First-principles data

With r2SCAN meta-GGA, we obtain for the (100) surface of Ba4ZnO (Cmcm) a WF of 2.28 eV.
With r2SCAN meta-GGA, we obtain for Sc4TaN5 (C2/m) an average volume per atom of 11.1 Å³/atom.
With HSE06 hybrid DFT, we obtain for Lu3AlO6 (R-3) an average volume per atom of 12.4 Å³/atom.
With r2SCAN meta-GGA, we obtain for Ni2NbGa(10-10) (P6_3/mmc) a γ_surf of 2.39 J/m2.